First-principles data

formula & case & functional & remark & activation energy for reaction out of the adsorbed state from the Arrhenius equation at 250 °C [eV] & log10 of the forward rate constant from the adsorbed state (s⁻¹) at 250 °C & log10 of the reverse rate constant in s⁻¹ at 250 °C & Arrhenius activation energy for desorption of the gaseous product at 250 °C [eV] & log10 of the first-order rate constant for desorption of the gaseous product in s⁻¹ at 250 °C & log10 of the reactive sticking probability at 250 °C \\
\hline
amorphous HfO$_2$ surface with an OH density of 6.7 nm⁻² & reaction O-H* + InMe3 → O-InMe2* + CH4 (InMe3 = trimethylindium) at a full inhibitor layer of aniline (bound by aniline + OH* → C6H6N* + H2O; 4.2 per nm²), less one molecule per cell,, cell footprint 1.19 nm², gas pressure set to 10 Pa & transition-state theory on rev-vdW-DF2//r²SCAN+rVV10 & not checked against measurements; one patch of a glass that a learned potential made; with estimated vibrations & 0.42 & 5.6 & -5.9 & 0.06 & 12.3 & -5.8 \\